{"compound": "[Pb(C6H6O7)(H2O)5] in aqueous solution", "system": "distorted pentagonal pyramidal, singlet, ligand bound by 1 carboxyl O, protonated at alcohol O and carboxyl O; ligand, in any protonation state: citrate", "method": "B3LYP-D4/C-PCM with no outer waters", "oxygen–hydrogen bond length for the most positive hydrogen [Å]": 0.970, "ZPE [kJ mol⁻¹]": 656.5, "co-ordination number of the lead centre": 6}
{"compound": "[TaO(C2H4NO2)(OH)3]- in aqueous media", "system": "distorted octahedral, singlet, ligand bound by 1 O on N and 1 carbonyl O, protonated at amide N; ligand, in any protonation state: acetohydroxamate", "method": "B3LYP-D4/C-PCM with no outer waters", "oxygen–hydrogen bond length for the most positive hydrogen [Å]": 0.968, "ZPE [kJ mol⁻¹]": 285.4, "co-ordination number of the tantalum centre": 6}
{"compound": "aqueous [TaO(C9H6NO)(OH)3]⁻", "system": "distorted octahedral, singlet, ligand bound by 1 phenolic O and 1 ring N; ligand, in any protonation state: 8-hydroxyquinolinate", "method": "B3LYP-D4/C-PCM with no outer waters", "oxygen–hydrogen bond length for the most positive hydrogen [Å]": 0.967, "ZPE [kJ mol⁻¹]": 448.6, "co-ordination number of the tantalum centre": 6}